Computed values

Si(100)-(2×1), with one Cl on each dimer atom, etch step (*Si)2SiCl2 + HF(g) → (*Si)SiCl2F + *SiH (HF breaking the Si-Si back bond; once the site has reacted with 1 Cl2), 1.18 nm² cell / r2SCAN+rVV10 (remark: not checked against measurements; includes the strain of a crowded layer) / E_ads of the reactant (negative if bound): -0.20 eV / energy of the product state with respect to the non-interacting reactants: -1.88 eV / reaction energy from separated reactants to product at the most favorable site found: -2.07 eV
Cl on the Al site at the Σ5 (210)[001] symmetric tilt grain boundary of L1_2 Al₃Sc, 2.68 solute atoms per nm² / DFT (r2SCAN) (remark: the solute changed the boundary's structure) / minimum Cl-Al distance: 2.37 Å / minimum Cl-Sc distance: 2.73 Å / grain boundary expansion relative to the clean boundary, measured along the boundary normal: 0.26 Å
N on O's site in amorphous In-Ga-Zn oxide (In:Ga:Zn = 2:1:3), at an O site originally bonded to Zn at 1.88 Å, Zn at 1.92 Å, In at 2.04 Å / hybrid DFT (HSE06) (remark: a learned potential made the glass; not checked against measurements, and a related check on crystals missed; the RPA puts such levels lower in energy; one site in one model; includes a lasting rearrangement of the glass) / (+1/-1) defect level below the bottom of the conduction band: -0.02 eV
amorphous mixed oxide of indium, gallium and zinc in the atomic proportions 1:1:4, O atom (bonded to 4 Zn; 3.11 Å from the defect) at an O vacancy holding one H (charge -1; as H on metal; the missing O was bonded to 1 Ga and 2 Zn; nearest metals Zn at 1.6 Å, Zn at 1.7 Å, Zn at 2.1 Å, Zn at 2.2 Å and Zn at 3.3 Å) / DFT (r2SCAN) (remark: such values missed their lab check; a learned potential made the glass; it may ionize in a larger cell; metals trap two of the electrons, and in HSE06 such forms are almost never as stable as charge +1; includes a lasting rearrangement of the glass) / ¹⁷O C_Q: 3.31 MHz / EFG asymmetry parameter η: 0.72
Si–Sn oxidation by HO₂⁻(aq) in SiGeSn modeled as the Si(OH)₃-SnH₃ cluster, 3 further explicit waters, etchant at 1 mol/L, multistep oxidation / PBE0-D3(BJ)/SMD//B3LYP-D4 (remark: this method missed its lab check) / ΔGRC relative to isolated reactants (T = 25 °C): -25.0 kJ/mol / Gibbs free energy of the first transition state (Si-O bond formation) relative to the separated reactants at 25 °C: 19.5 kJ/mol / free energy of the adduct intermediate relative to the isolated reactants at 25 °C: -6.1 kJ/mol / ΔG of the product complex vs. separated reactants (25 °C): -448.2 kJ/mol
CH₃C(CH₂)N* → CH₃CN* + CH₂* on Cu(111) / RPBE//rev-vdW-DF2 / Ea from the adsorbed reactant: 1.43 eV
a-Al₂O₃ (7.2 OH/nm²), Cl atom (no bond to the surface; accepting 2 H bonds from O) of reacted Si(nPr)Cl3 (split into C3H7Cl2Si (on O) and Cl (with no bond to the surface)), coverage 0.90 per nm² / r2SCAN ΔSCF on r2SCAN+rVV10 geometries (remark: not checked against measurements; one small patch, and a learned potential made the glass; the surface is metastable, as it has a lower form; other products may be lower) / core-level Cl 2p3/2 binding-energy shift (relative to Cl bonded to Si in gaseous Si(nPr)Cl3): -3.22 eV / initial-state part of the Cl 2p3/2 shift (relative to Cl bonded to Si in gaseous Si(nPr)Cl3): -2.20 eV / final-state (screening) part of the Cl 2p3/2 shift (relative to Cl bonded to Si in gaseous Si(nPr)Cl3): -1.02 eV
the reaction (MeCp)* → cyclo[C(CH2)CHCHCHCH]* + H* on Ir(211) / RPBE//rev-vdW-DF2 / Ea from the adsorbed reactant: 0.65 eV
reaction SiH(NH₂)₂(g) → SiH(NH₂)(g) + NH₂(g) / ωB97M-V//ωB97X-D3(BJ) (remark: not checked against measurements) / bond dissociation energy (BDE) at 0 K: 2.66 eV
beta-Cl₃Mo / RPBE//rev-vdW-DF2 (remark: open d shells are described poorly without a U; on a k-mesh that can miss the band edges) / calculated energy gap: 1.36 eV
one Pb atom adsorbed on free-standing monolayer graphene with a pentagon-heptagon grain boundary of tilt angle 21.8°, where it lands / r2SCAN+rVV10 (remark: this method missed its lab check) / normal distance to the central plane of the 2D layer: 2.57 Å
wurtzite GaN with Mg on 4.17% of the cation sites and Ge on 4.17% of the cation sites, stress-free, one quasi-random Ga44Mg2Ge2N48 cell, single domain / DFT (r2SCAN) (remark: not checked against measurements) / piezoelectric tensor component e33: 0.75 C/m² / piezoelectric tensor component e31: -0.41 C/m² / piezoelectric tensor component e15: -0.29 C/m² / e31,f piezoelectric coefficient of a substrate-clamped film: -0.59 C/m²
isolated Bi atom on a suspended pristine 1T-PtSe₂ monolayer / HSE06+rVV10 on r2SCAN+rVV10 geometries (remark: not checked against measurements) / Eb for penetration through the sheet, from the landing site: 2.86 eV
wurtzite GaN [P63mc], Mg on Ga's site, charge 0, spin 1/2, about C1 symmetry / PBEsol on HSE06 geometries (remark: may not be the lowest state of this charge; the cell is far too small for this state; not a gapped ground state in this method) / integrated spin density summed over all Ga sites: 0.01 electrons / integrated spin density summed over all Mg sites: 0.00 electrons / integrated spin density summed over all N sites: 0.99 electrons
Al-terminated θ-CuAl2(110) with 8.0 H atoms per nm², deposited at random and annealed, mean of 2 samples, cut with its top layer 1.35 Å above the next (Al) layer, termination variant 1, 163 Å² surface cell / DFT (r2SCAN) / d(Al–H), mean over bonds between added atoms and substrate: 1.75 Å
the gas-phase dissociation WHCl3 → WCl3 + H / ωB97M-V//ωB97X-D3(BJ) (remark: not checked against measurements) / bond dissociation energy (BDE) at 0 K: 2.82 eV
gaseous MoCl4(NEt2), name: tetrachloro(diethylamido)molybdenum / ωB97X-D3(BJ) / energy of zero-point vibrations: 3.981 eV
cubic BN [F4̄3m, cubic], point defect Pᵢ, charge +1 / DFT (r2SCAN) / radial distance R of the 2 nearest N atoms from P: 1.68 Å / P–N bond-stretching force constant (2 nearest N neighbours): 17.8 eV/Å² / separation between phosphorus and its 3rd closest neighbouring nitrogen atom: 1.76 Å / P–N bond-stretching force constant k (3rd closest N atom): 10.0 eV/Å² / d(P–N) for the 4th nearest N atom: 1.88 Å / P–N stretching force constant for the 4th nearest N atom: 0.6 eV/Å²
gas-phase dissociative electron attachment e⁻ + GaMe(NCO) → GaMe + NCO⁻ / ωB97M-V//ωB97X-D3(BJ) (remark: not checked against measurements) / thermodynamic threshold energy at 0 K: -0.68 eV
Σ19 (116)[11̄0] symmetric tilt bicrystal of bcc Mo with Ti at the grain boundary, 1.63 solute atoms per nm² / DFT (r2SCAN) (remark: this method missed its lab check) / minimum segregation energy over all sites, relative to the most stable bulk Mo site (negative if bound): -0.10 eV
amorphous InGaZnO4, O atom (bonded to 2 In, 1 Ga and 1 Zn; 2.76 Å from the defect) at interstitial H (charge -1; as H on metal; nearest metals Ga at 1.6 Å, Zn at 1.7 Å, In at 2.9 Å, Zn at 3.0 Å and Zn at 3.5 Å) / DFT (r2SCAN) (remark: not checked against measurements; a learned potential made the glass; usually not the lowest form at this charge; includes a lasting rearrangement of the glass; without the cell's charged background, about 0.2 eV higher per unit of positive charge; with the core hole its sign may differ) / initial-state ΔBE(O 1s) vs. the O mean in the defect-free film: 0.13 eV / O 1s binding energy shift without final-state effects, relative to the same atom in the absence of the defect: 0.10 eV
the gas-phase ion-pair formation e⁻ + SiHFBr2 → SiHFBr⁺ + Br⁻ + e⁻ / B2GP-PLYP-D3(BJ)//ωB97X-D3(BJ) (remark: not checked against measurements) / thermodynamic threshold energy at 0 K: 8.65 eV
the transition state in the aqueous cleavage of the Si-Si bond of SiH2(SiH3)-SiH3 (a cluster model of silicon) by acid hydrolysis with H3O⁺, 3 further explicit waters, etchant at 1 mol/L, direct path with no adduct; at this point: Si-O forms, Si-Si breaks and 2 H transfers / ωB97M-V/SMD//B3LYP-D4 / Si–Si(leaving group) Wiberg bond index: 0.30 / charge of the central Si in Knizia's intrinsic atomic orbital scheme: 0.66 e / q_IAO(leaving Si): 0.05 e / bond order (Wiberg) of the nascent Si–O bond: 0.46
the reaction cyclo[CH2CH2CH2CH2CH2CH2]* → cyclo[CH2CH2CH2CH2CH2CH]* + H* on Si-terminated Mo5Si3(110) / r2SCAN+rVV10//rev-vdW-DF2 (remark: not checked against measurements) / reaction energy E_rxn, non-interacting separate adsorbates: -0.24 eV
amorphous SiO2 with 4.1 Si-CH3 per nm², etch step (*O)3Si(CH3) + HF(g) → (*O)3SiF + CH4(g) (HF replacing CH3), at a site where one Si atom starts bonded to O at 1.62, O at 1.64, O at 1.67, C at 1.85 Å, 1.45 nm² cell / ωB97M-V//r2SCAN+rVV10 (remark: not checked against measurements; may include the release of crowding strain; one patch of a glass that a learned potential made; one site of one small amorphous model) / ΔE_rxn (separated reactants → separated products): -1.64 eV / final-state energy before desorption, relative to the separated reactants: -1.84 eV / desorption energy of the product molecule: 0.21 eV
MoO2Cl2 adsorbed on bare NiSi(010), in the setting Pnma, whose b is the shortest axis, coverage 0.89 per nm², intact / r2SCAN+rVV10 (remark: the thin slab distorts; the surface is metastable, as it has a lower form) / shortest bond from adsorbate Mo to surface Ni: 2.62 Å / shortest bond from adsorbate Mo to surface Si: 2.56 Å / shortest bond from adsorbate Cl to surface Ni: 2.29 Å / shortest bond from adsorbate Cl to surface Si: 2.17 Å / shortest bond from adsorbate O to surface Si: 1.66 Å / largest Mo-Cl bond length change, adsorbed minus free molecule: 0.399 Å
an O vacancy near the interface of SiO2 on Si0.75Ge0.25(001) strained to Si, 2.1 Å into the amorphous SiO2 from interface 2, at a site bonded to 2 Si / hybrid DFT (HSE06) (remark: one site in one model) / integrated spin density in charge state 0: 0.00 μ_B / d_min(Si–Si) across the vacancy, q = 0: 2.56 Å
aqueous conversion of [In(HSO4)(H2O)5]²⁺ (octahedral, singlet, ligand bound by 1 sulfuryl O, protonated at sulfuryl O) to [In(HSO4)(H2O)6]²⁺ (capped trigonal prismatic, singlet, ligand bound by 1 sulfuryl O, protonated at sulfuryl O), balanced by liquid water; ligand, in any protonation state: sulfate / ωB97M-V/SMD//B3LYP-D4 with 12 explicit outer waters and a learned potential's vibrations (remark: not checked against measurements; unsure by about 10 kJ/mol) / ΔG° at 25 °C: 30.0 kJ/mol
polar orthorhombic (Pca2_1) Hf₀.₅Zr₀.₅O₂, W on 12.5% of cation sites, compensating cation vacancies on 6.25% of cation sites, stress-free, one quasi-random Zr14Hf12W4O64 cell, uniform polarization reversal with oxygen crossing the cation planes, through Pbcm / HSE06 on r2SCAN+rVV10 geometries (remark: not checked against measurements; the polar phase is strongly distorted; the band's highest image may be no saddle) / switching barrier Eb: 231.4 meV per formula unit
oxygen vacancy with incorporated hydrogen near the interface between amorphous Al₂O₃ and the amorphous In₃GaZn₂O₈ beneath it, 0.6 Å into the amorphous In3GaZn2O8 from interface 2 / DFT (r2SCAN) (remark: one site in one model; a lower structure may be missing; the passivant doesn't stay bonded at the defect; not checked against measurements) / reaction energy for defect passivation using H₂ molecules as source or sink of atoms, Fermi level at the middle of the amorphous In₃GaZn₂O₈ band gap (exothermic negative): -1.18 eV
gaseous Sb(CF3)Cl, name: chloro(trifluoromethyl)antimony / ωB97M-V//ωB97X-D3(BJ) (remark: not checked against measurements) / EA_ad: 2.18 eV
B1-phase ZnO with Na occupying 4.17% and Sc occupying 4.17% of cation sites, stress-free, one quasi-random Zn44Na2Sc2O48 cell / DFT (PBEsol) (remark: not checked against measurements) / unit-cell edge length a: 4.282 Å